First-principles data

ordered Hf₁.₅Zr₀.₅CN in #99, point defect B_C (next to 5 Hf and 1 Zr), 1 in 8 by optB88-vdW (remark: doubtful: the k-mesh, or the interpolation on it, may be too coarse) => density of states N(E) averaged over approximately E_F ± 0.4 eV 0.184 states/eV per atom
tungsten aluminum selenide (W₄AlSe₈) in #216 by HSE03 => calculated band gap 0.00 eV
YIrZn in Cmcm, neutral Ir vacancy, 36-atom cell, from the pure elements by hybrid DFT (HSE06) (remark: doubtful: it includes the strain energy of another functional's geometry) => E_form 1.76 eV
ordered Rb₀.₅K₁.₅NaAs in #156 by DFT-PBEsol => single-crystal elastic constant C33 25.07 GPa, single-crystal elastic constant C44 9.38 GPa, Poisson's ratio (Hill) 0.241, longitudinal sound speed in the polycrystalline material 3.433 km/s, v_t (polycrystal) 2.005 km/s, Debye characteristic temperature from elastic data 207.2 K
RhAg2In in P4/mmm, neutral Rh vacancy, 32-atom cell, from the pure elements by mBEEF (remark: doubtful: it includes the strain energy of another functional's geometry) => E_form 0.60 eV
Ca₂MgPd₂ intermetallic in #71, (010) slab, 11.7 Å film by hybrid DFT (HSE06) => calculated band gap 0.00 eV
ordered Hf₀.₅Ti₀.₅Zn in #123 by DFT (r2SCAN) => lattice constant a 3.198 Å, c 6.416 Å
NbNi₂ intermetallic in #139, (001) slab, 7.8 Å film by r2SCAN+rVV10 (remark: doubtful: it includes the strain energy of another functional's geometry) => γ_surf 2.90 J/m²